Q: What does r2SCAN meta-GGA give for D019 Al3Y (remark: not checked against measurements)?
A: The squared Drude plasma energy (along a) is 12.6 eV² and the squared Drude plasma energy (along c) is 32.7 eV².

Q: What does r²SCAN+SOC give for trigonal Pd2In3 [#164] (remark: not checked against measurements)?
A: The squared Drude plasma energy (along a) is 38.1 eV² and the squared Drude plasma energy (along c) is 23.4 eV².

Task: estimate the RPBE result for C15 CuBe2 (remark: not checked against measurements).
Answer: squared Drude plasma energy 32.5 eV²

Task: estimate the r2SCAN meta-GGA result for A15 Mo3Al [#223] (remark: not checked against measurements).
Answer: squared Drude plasma energy 17.6 eV²

Q: What does GGA-PBEsol give for tetragonal Pt5AgSi [#123] (remark: not checked against measurements)?
A: The squared Drude plasma energy (along a) is 37.1 eV² and the squared Drude plasma energy (along c) is 31.7 eV².

Task: estimate the GGA-PBEsol result for orthorhombic Ni3Sb (with the a axis shorter than b) (remark: not checked against measurements).
Answer: squared Drude plasma energy (along a) 32.1 eV², squared Drude plasma energy (along b) 16.4 eV² and squared Drude plasma energy (along c) 23.2 eV²

Task: estimate the RPBE result for orthorhombic ZrAu3 [#59] (with the a axis shorter than b) (remark: not checked against measurements).
Answer: squared Drude plasma energy (along a) 14.6 eV², squared Drude plasma energy (along b) 26.4 eV² and squared Drude plasma energy (along c) 11.7 eV²

Q: What does r2SCAN meta-GGA give for fluorite-type PtAl2 [#225] (remark: not checked against measurements)?
A: The squared Drude plasma energy is 66.8 eV².

Task: estimate the r2SCAN meta-GGA result for CrB-type ZrSi (remark: not checked against measurements).
Answer: squared Drude plasma energy (along a) 11.5 eV², squared Drude plasma energy (along b) 12.8 eV² and squared Drude plasma energy (along c) 16.0 eV²

Q: What does RPBE give for Heusler Ni2TaAl (remark: not checked against measurements; the lattice has imaginary phonons at 295 K in one or more functionals)?
A: The squared Drude plasma energy is 15.8 eV².

Q: What does GGA-PBEsol give for cubic Laves phase Al2Sc (remark: not checked against measurements)?
A: The squared Drude plasma energy is 15.7 eV².

Task: estimate the RPBE result for L21 Ru2NbAl (remark: not checked against measurements; it has a gap in HSE06, so may be no metal).
Answer: squared Drude plasma energy 1.53 eV²

Task: estimate the RPBE result for tetragonal ZrCo2Si2 [#139] (remark: not checked against measurements).
Answer: squared Drude plasma energy (along a) 12.7 eV² and squared Drude plasma energy (along c) 28.8 eV²

Task: estimate the r2SCAN meta-GGA result for CsCl-type MgRh (remark: not checked against measurements).
Answer: squared Drude plasma energy 51.9 eV²

Task: estimate the RPBE result for CrB-type NbB (remark: not checked against measurements).
Answer: squared Drude plasma energy (along a) 16.4 eV², squared Drude plasma energy (along b) 24.8 eV² and squared Drude plasma energy (along c) 25.8 eV²

Task: estimate the RPBE result for L10 PdZn [#123] (remark: not checked against measurements).
Answer: squared Drude plasma energy (along a) 36.0 eV² and squared Drude plasma energy (along c) 74.6 eV²

Task: estimate the RPBE result for hexagonal MoP (remark: not checked against measurements).
Answer: squared Drude plasma energy (along a) 25.2 eV² and squared Drude plasma energy (along c) 34.3 eV²

Q: What does RPBE give for L12 HfRh3 (remark: not checked against measurements)?
A: The squared Drude plasma energy is 33.5 eV².

Task: estimate the RPBE result for hexagonal LaCu2 [#191] (remark: not checked against measurements).
Answer: squared Drude plasma energy (along a) 28.1 eV² and squared Drude plasma energy (along c) 16.3 eV²

Q: What does r2SCAN meta-GGA give for theta-CuGa2 [#123] (remark: not checked against measurements)?
A: The squared Drude plasma energy (along a) is 72.3 eV² and the squared Drude plasma energy (along c) is 42.5 eV².

Q: What does GGA-PBEsol give for hexagonal Al5W [#182] (remark: not checked against measurements)?
A: The squared Drude plasma energy (along a) is 16.8 eV² and the squared Drude plasma energy (along c) is 12.4 eV².

Q: What does r²SCAN+SOC give for NiAs-type IrSn [P63/mmc] (remark: not checked against measurements)?
A: The squared Drude plasma energy (along a) is 43.2 eV² and the squared Drude plasma energy (along c) is 23.0 eV².

Q: What does GGA-PBEsol give for SrAg5 [P6/mmm] (remark: not checked against measurements)?
A: The squared Drude plasma energy (along a) is 30.1 eV² and the squared Drude plasma energy (along c) is 62.3 eV².

Q: What does RPBE give for D022 TaPd3 [#139] (remark: not checked against measurements)?
A: The squared Drude plasma energy (along a) is 20.9 eV² and the squared Drude plasma energy (along c) is 14.5 eV².